[DFT (LDA)] tetragonal HgLi2I4 (P-42m): Debye temperature from elastic wave velocities = 113.4 K
[DFT-PBEsol] Mn3Fe5 (R32): enthalpy of formation = 0.09 eV/atom
[DFT (LDA)] monoclinic CoTa5 (P2/m): N(E) within ~0.4 eV of EF = 0.875 states/eV per atom, DOS spin polarization near EF = 0.44 %, maximum site-projected spin moment = 0.548 μB
[SCAN] NaMgCuF6 (P312): maximum site-projected spin moment = 1.202 μB
[HSE06+D3] HfZrS3Se (Pm), +1% uniaxial strain along [001]: lowest zone-center optical phonon frequency (negative if imaginary) = 62.45 cm^-1
[DFT-r2SCAN] tetragonal Ca4RbP2As (P4/mmm): hole effective mass (harmonic mean over directions) = 0.598 m0
[DFT-HSE06] hexagonal ZrSiC2 (P63mc), -0.75% biaxial strain in the (0001) plane: theoretical minimum direct band gap = 1.578 eV, E_strained − E_unstrained = 1.676 meV atom⁻¹, average in-plane stress (tensile positive) = -2.631 GPa
[DFT-r2SCAN] trigonal Al5GaSbAs5 (P3m1): lowest zone-center optical phonon frequency (negative if imaginary) = 40.76 cm^-1